HSEsol gives a tetragonal MgScNi(110) slab [P4/mmm] (thickness t = 9.0 Å) a work function φ of 3.61 eV.
DFT-PBEsol predicts that the (001) surface of TiV3 [Cmcm] (10.5 Å film) has a work function φ of 4.60 eV.
MS0 predicts that the (110) surface of HfZrAg [P4/mmm] (9.0 Å film) has a work function φ of 3.70 eV.
DFT-HSE06 predicts that a tetragonal Sc8Ta(001) slab [I4/mmm] (thickness t = 4.5 Å) has a work function φ of 2.93 eV.
DFT-PBEsol gives the (001) surface of ZrB12 [Fm-3m] (11.0 Å film) a work function φ of 5.28 eV.
DFT-r2SCAN gives an orthorhombic SrAuAg(110) slab [Pnma] (thickness t = 7.9 Å) a work function φ of 3.28 eV.
r²SCAN+rVV10 predicts that an orthorhombic WSnS3Te(110) slab [Imm2] (thickness t = 10.5 Å) has a work function φ of 5.21 eV.
DFT-HSE06 predicts that a tetragonal Nb2MnSi2(100) slab [P4/mbm] (thickness t = 12.6 Å) (remark: not the ground state) has a work function φ of 3.80 eV.
HISS gives the (100) surface of Ag4In5 [C2/m] (15.0 Å film) a work function φ of 4.24 eV.
DFT-r2SCAN gives an orthorhombic Pd2In(010) slab [Pnma] (thickness t = 8.4 Å) a work function φ of 4.45 eV.
DFT-HSE06 predicts that a tetragonal Ta3Nb4(110) slab [I4/mmm] (thickness t = 11.6 Å) has a work function φ of 4.79 eV.
DFT-r2SCAN gives a thin film exposing the (10-10) face of Mn3Ga (about 9 Å thick, with aluminum in place of the outermost gallium) (remark: doubtful) a work function φ of 4.68 eV.
DFT-r2SCAN predicts that a monoclinic Nb2RuTe4(110) slab [C2/m] (thickness t = 10.6 Å) has a work function φ of 4.69 eV.
DFT-PBEsol gives the (101) surface of Ho2SbO2 [I4/mmm] (3.6 Å film) a work function φ of 3.89 eV.
optPBE-vdW gives a sheet of MoReS3Se [Cm] (3 layers) (remark: doubtful) a work function φ of 4.37 eV.
vdW-DF3-opt1 gives a hexagonal WMo3Ru4(11-20) slab [P-6m2] (thickness t = 6.9 Å) a work function φ of 4.40 eV.
HISS gives a β-Nb2C(11-20) slab (thickness t = 5.4 Å) a work function φ of 3.26 eV.
HSE12s gives a thin film exposing the (010) face of ZrRuIn (~12 Å thick ({001} of the parent tetragonal lattice)) a work function φ of 3.98 eV.
DFT (LDA) predicts that a hexagonal Sr2Zn2GeSn(11-20) slab [P-6m2] (thickness t = 6.7 Å) has a work function φ of 3.96 eV.
DFT-HSE06 predicts that a monoclinic BaCaZn(010) slab [C2/m] (thickness t = 8.8 Å) has a work function φ of 2.48 eV.
DFT (LDA) predicts that an orthorhombic Ru2PtCuAl2(100) slab [Cmmm] (thickness t = 8.3 Å) has a work function φ of 5.16 eV.
DFT-HSE06 predicts that a tetragonal Fe4Rh5Zn(110) slab [P4/mmm] (thickness t = 6.3 Å) has a work function φ of 4.55 eV.
DFT (LDA) gives an orthorhombic FePtCu(110) slab [Imm2] (thickness t = 8.6 Å) a work function φ of 5.41 eV.
r²SCAN+D3(BJ)-ATM+SOC predicts that a tetragonal BaAu2GaAl(100) slab [I-4m2] (thickness t = 8.9 Å) has a work function φ of 3.47 eV.
DFT-HSE06 predicts that the (11-20) surface of Ca4Ag2InGa [R-3m] (10.4 Å film) has a work function φ of 3.20 eV.
HSEsol gives an orthorhombic Ir5Pt(010) slab [Cmmm] (thickness t = 17.3 Å) a work function φ of 5.93 eV.
DFT-r2SCAN predicts that a thin film exposing the (110) face of CrMnAl2 (thickness: approx. 10 Å) has a work function φ of 4.58 eV.
DFT-r2SCAN predicts that a monoclinic Y3CoTe(010) slab [P21/m] (thickness t = 5.8 Å) has a work function φ of 2.76 eV.
DFT-HSE06 gives an orthorhombic Co2Pt(100) slab [Pnma] (thickness t = 10.3 Å) (remark: doubtful: the cells may be in different spin or electronic states, so their differences needn't come from the stated change) a work function φ of 4.54 eV.
DFT-r2SCAN predicts that a tetragonal Ta3Mo5(100) slab [I4/mmm] (thickness t = 11.2 Å) has a work function φ of 4.59 eV.
BLYP predicts that an aluminum-on-germanium substitution (Al(Ge)) (4-fold site) in a sheet of Ge2Te3 (25% Al substitution) has a work function φ of 5.00 eV.
DFT-PBEsol gives a tetragonal BaCuAs(100) slab [I41md] (thickness t = 6.6 Å) a work function φ of 3.20 eV.